Calculated properties

- splitting of CH3C(O)2CHC(CH3)O* into co-products CH3C(CH)O* and CH3C(O)O* on the (111) face of rhodium: rev-vdW-DF2 transition-state C–C bond length for the bond being broken 1.94 angstrom, magnitude of the imaginary frequency at the transition state in the rigid-slab approximation 458 cm^-1, transition-state net Bader charge of the adsorbate -0.98 e, zero-point energy correction to the forward activation energy -0.03 eV
- the reaction (Cp)* → CHCHCHCHCH* on Ru(0001): rev-vdW-DF2 transition-state C–C bond length for the bond being broken 1.97 angstrom, magnitude of the imaginary frequency at the transition state in the rigid-slab approximation 476 cm^-1, transition-state net Bader charge of the adsorbate -0.58 e, zero-point energy correction to the forward activation energy -0.08 eV